Compound	Symmetry	Theory	Remark	Formation enthalpy [eV/atom]
SrRh2Ga2	P4/nmm	r2SCAN+SOC	-	-0.73
Gd4MnFe3Si4	I-42m	GGA-PBEsol	-	-0.66
ScNi2Al	Fm-3m	mBEEF	doubtful: it includes the strain energy of another functional's geometry	-0.67
Mg6In2Ga	P-62m	GGA-PBEsol	-	-0.13
Mg4Zn3O7	Imm2	HSE	-	-2.21
Sc2Zn2O5	P-3m1	optPBE-vdW	doubtful: it includes the strain energy of another functional's geometry	-2.64
Zr4OsRu3Fe4Sn4	P-43m	AM05	doubtful: it includes the strain energy of another functional's geometry	-0.40
eulytite-type Bi4Ge3O12	-	SevenNet-l3i5 (machine-learned potential)	-	-1.49
RbMgSbBr6	P312	HSE	-	-1.33
AgGaO2	Pna21	r2SCAN+rVV10	doubtful: it includes the strain energy of another functional's geometry	-1.36
Ba2SrO3	Fddd	GGA-PBEsol	-	-2.65
LiRaFeF6	P312	GGA-PBEsol	-	-2.90